Crystal	Space group	System	experiment	Theory	Remark	Result
(11-20) Al2AsBi surface	R3m	4.2 Å film	-	HSE06	-	VBM depth below vacuum 5.45 eV
alpha-titanium trichloride	-	-	-	LDA	-	near-Fermi-level density of states (DOS, window half-width ≈ 0.4 eV) 0.634 states/eV per atom; spin polarisation in the vicinity of the Fermi level 84.37 %; largest on-site spin moment 1.018 μ_B
ordered AlAs0.5P0.5	P3m1	neutral P_{As} defect (site 2 of 3), 48-atom cell, from the pure elements	-	MACE-MPA-0 (machine-learned potential)	-	formation enthalpy -0.30 eV
(010) ordered Zr0.5Ti0.5O2 surface	P2_1/m	7.7 Å film	-	AM05	doubtful: it includes the strain energy of another functional's geometry	surface energy γ 0.47 J/m²
Na2CuF4 (sodium copper fluoride)	P2_1/c	(010) facet, 4.6 Å film	-	PBEsol	-	average nearest-neighbor distance ⟨d_NN⟩ 1.993 Å; separation of the film's two opposite outermost atomic planes 2.787 Å; shortest nearest-neighbor distance 1.885 Å
B2 nickel monoaluminide	-	neutral B_{i} defect, 32-atom cell	-	r2SCAN	-	displacement d_max of the most displaced host atom 0.392 Å
(010) PdNiGeSi surface	Pmc2_1	11.9 Å film	-	PBEsol	-	electron work function 4.34 eV
Fe2TeSO8F2	C2	-	-	SevenNet-0 (machine-learned potential)	not the ground state	bulk modulus K 45 GPa
CaInAl2As (calcium indium aluminum arsenide)	P3m1	neutral V_{Al} defect (4-fold site), 30-atom cell, from the pure elements	-	PET-OMAD-S (machine-learned potential)	-	formation enthalpy -0.39 eV
(010) Be2CdZnTe3Se surface	Cm	4.1 Å film	-	PBEsol	-	EA 2.99 eV
ScInAl2N4	P3m1	-	-	r2SCAN0	-	calculated largest energy gap near the Fermi level 3.882 eV; calculated ε(lowest unoccupied) − ε(highest occupied) 3.882 eV
intermetallic Rh2CoNiAl4	P4/mmm	neutral V_{Al} defect, 32-atom cell	-	r2SCAN	-	near-Fermi-level density of states (DOS, window half-width ≈ 0.4 eV) 0.348 states/eV per atom; spin polarisation in the vicinity of the Fermi level 17.26 %; largest on-site spin moment 0.642 μ_B
(11-20) WC-type niobium nitride surface	-	8.8 Å film	NbN (phase not stated): work function 3.92 eV	PW91	-	electron work function 3.68 eV
ScTaGa2As2 (scandium tantalum gallium arsenide)	F222	-	-	PBEsol	-	lattice parameter a 5.085 Å; lattice constant b 8.753 Å; c lattice constant 8.966 Å; density 8.574 g/cc; average nearest-neighbor distance ⟨d_NN⟩ 2.670 Å; shortest nearest-neighbor distance 2.662 Å
CuNi2I6	C2/m	-	-	PBE+D3(BJ)	not the ground state	average spacing between adjacent layers 6.375 Å
pyrite-type rhodium diselenide	Pa-3	Sb_{Se} defect, 12.5% Sb	-	LDA	-	near-Fermi-level density of states (DOS, window half-width ≈ 0.4 eV) 0.550 states/eV per atom
(010) intermetallic TaMo surface	Cmmm	13.8 Å film	-	PBEsol	-	average nearest-neighbor distance ⟨d_NN⟩ 2.718 Å; separation of the film's two opposite outermost atomic planes 11.53 Å; shortest nearest-neighbor distance 2.684 Å
SnGe2SiO8	C2/m	Cl_{O} defect (next to 2 Ge and 1 Si), 12.5% Cl	-	mBJ	-	total magnetization of the cell 0.917 μ_B; largest on-site spin moment 0.432 μ_B
BNbO4	I41/amd	(110) surface, 6.5 Å film	-	LDA	-	average nearest-neighbor distance ⟨d_NN⟩ 1.559 Å; separation of the film's two opposite outermost atomic planes 6.109 Å; shortest nearest-neighbor distance 1.453 Å
(111) intermetallic MnCo3 surface	Pm-3m	7.9 Å film	-	optB86b-vdW	doubtful: it includes the strain energy of another functional's geometry	surface energy γ 2.89 J/m²
Sc6NiTe2 (scandium nickel telluride)	P31m	Se_{Te} defect, 1 in 6	-	r2SCAN	-	near-Fermi-level density of states (DOS, window half-width ≈ 0.4 eV) 0.984 states/eV per atom
PbZnO2 (lead zinc oxide)	P4mm	two-dimensional structure, 1 layer	-	rVV10	-	CBM effective mass 0.44 mₑ
ordered Si0.5Ge0.375Sn0.125	Pm	under +0.75% of biaxial strain in the (100) plane (on the ordered crystal's own axes)	-	PBE	-	lattice parameter a 6.616 Å; lattice constant b 4.044 Å; c lattice constant 7.035 Å
(100) intermetallic Cu2NiSn surface	Pmmn	8.6 Å film	-	PBEsol	-	surface energy γ 1.24 J/m²